Computed values

Calculations on a surface Al atom (bonded to 3 N, and to F of the adsorbate; 1.8 Å below the adsorbate-free surface's top heavy atom) beside intact adsorbed HF on AlN(0001), with three F for every four top Al atoms (coverage 1.00 per nm²) with r2SCAN ΔSCF on r2SCAN+rVV10 geometries (remark: its lab check passed, but had no case like this; the slab has an unscreened polarization field; partly dissociated, with a bond stretched by over 18%; a bond of the surface opens) yield a final-state contribution to the Al 2p3/2 core-level shift relative to the substrate peak of 0.37 eV.